Computed values

formula; symmetry; system; theory; electron affinity [eV]
cubic Hf3O8Si; P-43m; (111) surface plane, terminated by O over 3 O and Hf3Si, from the bulk band edges; r2SCAN meta-GGA; 2.40
cubic strontium magnesium tungstate; -; (110) surface plane, terminated by 2 O over Sr2MgWO2, from the bulk band edges; HSE06 hybrid DFT; 2.75